| crystal | space group | case | functional | remark | result |
|---|---|---|---|---|---|
| La2Pd2Ge | - | (100) film, with a thickness of about 11 Å, orientation given in the ordered crystal's own axes | r²SCAN | - | DOS within ~0.2 eV of EF 0.508 states/eV per atom |
| KScS2 | R-3m, no. 166 | substitutional arsenic on the sulfur site (As_S), 1 in every 14 substituted | DFT-LDA | doubtful: the moment doesn't fit the electron count, so bands are partly filled on this k-mesh | net spin magnetic moment per cell 0.623 μB; largest atomic spin magnetic moment 0.130 μB |
| IrCo4Pt | P-3m1, no. 164 | - | GGA-PBEsol | - | B0 258 GPa |
| MgYCu | P-62m, no. 189 | - | HSE | - | atomic volume 21.7 Å^3/atom |
| WMo3S7Se | Cm, no. 8 | - | r²SCAN+D3(BJ) | - | calculated maximum gap around the Fermi energy 0.982 eV; calculated energy gap between occupied and unoccupied states 0.982 eV |
| CsK2Li3Se3O12 | Imm2, no. 44 | - | r²SCAN | doubtful: the cell and its end members may not have kept one structure | CsLiSeO4–KLiSeO4 mixing energy (F-43m endmembers as reference) 0.290 meV per atom |
| In2Ga4As3Sb3 | P31m, no. 157 | - | HSE | - | calculated Eg (direct) 0.310 eV |
| potassium calcium chloride | Cmcm, no. 63 | neutral calcium vacancy defect (Vac_Ca), 30-atom supercell | B3PW91 | - | net spin magnetic moment per cell 2 μB |
| Hf2ZrTiAsS7 | P1, no. 1 | closely spaced dopants | HSE06+D3(BJ) | doubtful: it includes the strain energy of another functional's geometry | defect–defect interaction energy (negative if attractive) -1.974 eV |
| Mg2BiN | R-3m | - | WC | - | DOS within ~0.4 eV of EF 0.144 states/eV per atom |
| ScInS3 | P21/m | sheet, 2 layers | HSE06+D3 | - | cleavage energy 0.22 J m⁻² |
| Sn2PtSe6 | R-3, no. 148 | sheet, number of layers: 2 | HSE | - | calculated Eg (direct) 1.967 eV; orientationally averaged effective hole mass (harmonic average) 1.445 m0 |
| Y3Sc5N8 | C2/m, no. 12 | neutral scandium vacancy defect (Vac_Sc) (site 1 of 3), 32-atom supercell | DFT-LDA | doubtful: the moment doesn't fit the electron count, so bands are partly filled on this k-mesh | net spin magnetic moment per cell 1.817 μB; largest atomic spin magnetic moment 0.384 μB |
| Sn3SiGe2N8 | Cm | - | r²SCAN | - | speed of sound (longitudinal, polycrystalline) 7.585 km s⁻¹; aggregate shear-wave velocity VS 4.398 km s⁻¹; Debye temperature from elastic constants 648.0 K |
| (001) V11Mo surface | Immm, no. 71 | 12.6 Å slab | DFT-LDA | - | work function Φ 5.14 eV |
| zinc tungstate | P2/c, no. 13 | substitutional iron on the tungsten site (Fe_W), 1 in every 4 substituted | GGA-PBEsol | - | net spin magnetic moment per cell 2 μB; largest atomic spin magnetic moment 1.461 μB |
| Cd2HgS2Se | Imm2, no. 44 | - | r²SCAN | - | electron effective mass 0.08 m0 |
| Rb2VF2Cl4 | C2/m, no. 12 | - | r²SCAN+D3(BJ)-ATM | - | atomic volume 24.7 Å^3/atom |
| HgGeF6 | R-3 | neutral Li interstitial, 32-atom cell, from the pure elements | PET-MAD-S 1.6 (machine-learned potential) | - | defect formation energy -3.88 eV |
| NbOBrI2 | C2/m, no. 12 | neutral bromine vacancy defect (Vac_Br), 30-atom supercell | GGA-PBEsol | doubtful: differences from other cells or methods may come from unequal k-meshes, smearings or other settings | largest atomic spin magnetic moment 0.581 μB |
| (11-20) CaMg2AsSb surface | P3m1, no. 156 | 9.0 Å slab | GGA-PBEsol | - | IP 4.37 eV |
| TiVC2 | P63/mmc | (11-20) surface, 7.4 Å film | WC | doubtful: it includes the strain energy of another functional's geometry | specific surface energy 3.49 J m⁻² |
| (110) TiIrO4 surface | I41md, no. 109 | 4.6 Å slab | DFT-LDA | doubtful: it includes the strain energy of another functional's geometry | specific surface energy 1.82 J m⁻² |
| CaMgS2 | Cmcm, no. 63 | - | PBEsol+D3(BJ) | - | orientationally averaged effective hole mass (harmonic average) 0.505 m0 |
| CaHfIr | P4/nmm, no. 129 | - | GGA-PBEsol | - | wavenumber of the lowest-lying optical phonon at the Brillouin zone centre (negative if imaginary) 83.89 cm⁻¹ |
| (101) HfNb2Si2 surface | P4/mbm, no. 127 | 10.8 Å slab | HSE | - | DOS within ~0.2 eV of EF 0.388 states/eV per atom |
| Mn5Si3-type Zr5Si3 | P63/mcm | Ga substituting for Si, 1 in 12 | r²SCAN | - | unit-cell edge length a 8.004 Å; unit-cell parameter c 5.584 Å; average nearest-neighbor distance at the 11-coordinate dopant site 2.953 Å; atomic volume change ΔΩ/Ω0 0.448 % |
| W2RuNi | P4/mmm | Cu substituting for Ni, 1 in 8 | GGA-PBEsol | doubtful: the average over energy may be far from the value at the Fermi level itself, and can even change the other way | DOS within ~0.4 eV of EF 0.601 states/eV per atom |
| Sn5Ge3P8 | Cm, no. 8 | - | r²SCAN+D3(BJ) | - | mean Ge–neighbor distance (4 nearest neighbors) 2.441 Å; mean Sn–neighbor distance (4 nearest neighbors) 2.568 Å |
| GeSi3C3Sn | P1, no. 1 | substitutional arsenic on the carbon site (As_C) (site 6 of 6), 1 in every 12 substituted | PET-MAD-S 1.6 (machine-learned potential) | - | substitution energy 0.64 eV |
| (010) HT-TiPtGe surface | - | 5.8 Å slab | r²SCAN+SOC | - | calculated energy band gap 0.00 eV |
| BaAl4O7 | C2/c | neutral Al vacancy (site 2 of 2), 48-atom cell, from the pure elements | GGA-PBEsol | - | defect formation energy 13.24 eV |